DFT results

Task: estimate the transition-state theory on rev-vdW-DF2//r2SCAN+rVV10 result for W(CO)6 adsorbed on amorphous SiO2 with 4.1 OH per nm² (1.45 nm² cell, gas at 10 Pa) (remark: not checked against measurements; one patch of a glass that a learned potential made; the slab has a lower form).
Answer: log10 of the equilibrium fractional coverage by the intact molecule, ignoring reactions (250 °C) -8.5

Q: What does transition-state theory on rev-vdW-DF2//r2SCAN+rVV10 give for HfCl4 adsorbed on a full inhibitor layer of hexanethiol (bound by HexSH → C6H13S* + ½ H2; 6.1 per nm²) on bare W(110) (1.48 nm² cell, gas at 10 Pa) (remark: not checked against measurements; with estimated vibrations)?
A: The log10 of the equilibrium fractional coverage by the intact molecule, ignoring reactions (250 °C) is -11.6.

Task: estimate the transition-state theory on rev-vdW-DF2//r2SCAN+rVV10 result for bis(tert-butylimido)bis(dimethylamido)molybdenum adsorbed on a full inhibitor layer of acetylacetone (enol) (bound by Hacac + NH2* → C5H7O2* + NH3; 3.4 per nm²) on non-crystalline Si3N4 with 4.3 surface NH2 and 4.3 surface NH per square nanometer (1.16 nm² cell, gas at 10 Pa) (remark: not checked against measurements; crowded by its periodic images; one patch of a glass that a learned potential made; the slab has a lower form; with estimated vibrations).
Answer: log10 of the equilibrium fractional coverage by the intact molecule, ignoring reactions (250 °C) -9.2